AsTeSe in C2/m by r²SCAN+rVV10 -> mean Bader charge (As) 0.46 e, mean Bader charge (Te) -0.02 e, mean Bader charge (Se) -0.44 e